Simulation summary

Cd4SnGeO8 (C2/m), neutral O monovacancy (V(O)) (next to 3 Cd and 1 Sn), 28-atom cell, μi = μi(pure element) by MACE-MPA-0 (machine-learned potential) => E_form 3.3 eV
Rb2Ag2ZrSe2Te2 (C2), neutral Se monovacancy (V(Se)), 36-atom cell, μi = μi(pure element) by DFT (PBEsol) => E_form 3.3 eV
ordered Ba0.75Sr0.25Mg2 (P3m1), neutral Mg monovacancy (V(Mg)) (site 1 of 4), 36-atom cell, μi = μi(pure element) by DFT (r2SCAN) => E_form 1.0 eV
Ti2MnIr2CuGa2 (P-4m2), neutral Ir-on-Cu antisite (Ir(Cu)), 32-atom cell, μi = μi(pure element) by MACE-MPA-0 (machine-learned potential) => E_form -0.8 eV
Ba2Au6Ge3 (P31m), neutral Ge-on-Au antisite (Ge(Au)) (4-fold site), 33-atom cell, μi = μi(pure element) by DFT (PBEsol) => E_form -0.1 eV
SrPd2S4 (P21/m), neutral Sr monovacancy (V(Sr)), 28-atom cell, μi = μi(pure element) by PET-OMAD-S (machine-learned potential) => E_form 5.2 eV
Zn2SiGeP4 (I-4), neutral Zn monovacancy (V(Zn)) (site 2 of 2), 40-atom cell, μi = μi(pure element) by DFT (PBEsol) => E_form 3.1 eV
SrZnB2O5 (C2), neutral B monovacancy (V(B)), 27-atom cell, μi = μi(pure element) by TM (remark: doubtful: it includes the strain energy of another functional's geometry) => E_form 8.1 eV
WRhPtNi (I-4m2), neutral Ni-on-W antisite (Ni(W)), 32-atom cell, μi = μi(pure element) by PET-OMat-S (machine-learned potential) => E_form 0.8 eV
BaCuSn (P-6m2), neutral Cu-on-Sn antisite (Cu(Sn)), 24-atom cell, μi = μi(pure element) by PET-OMat-S (machine-learned potential) => E_form 1.5 eV
Rb2Mn3Se4 (Ibam), neutral Mn self-interstitial (Mn(i)), 36-atom cell, μi = μi(pure element) by DFT (PBEsol) (remark: not the ground state) => E_form 1.0 eV
YSc2Cu (Cmcm), neutral Sc-on-Y antisite (Sc(Y)), 32-atom cell, μi = μi(pure element) by vdW-DF2 (remark: doubtful: it includes the strain energy of another functional's geometry) => E_form 0.2 eV
Ba3AlSn2O9 (P-3m1), neutral O monovacancy (V(O)) (next to 2 Sn), 30-atom cell, μi = μi(pure element) by DFT (r2SCAN) (remark: doubtful) => E_form 1.0 eV
BaMnZnF6 (P312), neutral F vacancy, 27-atom cell, from the pure elements by DFT (PBEsol) => E_form 5.1 eV
Zr2Zn3Ga3 (Pmmm), neutral Ga monovacancy (V(Ga)) (next to 2 Ga, 6 Zn and 4 Zr), 32-atom cell, μi = μi(pure element) by hybrid DFT (HSE06) (remark: doubtful: it includes the strain energy of another functional's geometry) => E_form 2.3 eV
lithium hexafluoroplatinate(IV) (Li2PtF6) (P42/mnm), neutral interstitial H atom (H(i)), 36-atom cell, μi = μi(pure element) by DFT (PBEsol) => E_form 0.5 eV